Simulation summary

At the r2SCAN+rVV10 with HSE06 band edges level, Te on Cd's site in wurtzite CdTe [P63mc] shows a (1-/2-) level relative to the valence band maximum of 1.40 eV and a (1-/2-) level's depth below the conduction band minimum of 0.21 eV.

At the r2SCAN+rVV10 level, the (100) surface of Sr3Al2Bi4 [C2/c] (ending in Al over Bi, from the bulk band edges) shows a valence band maximum below the vacuum level of 3.9 eV.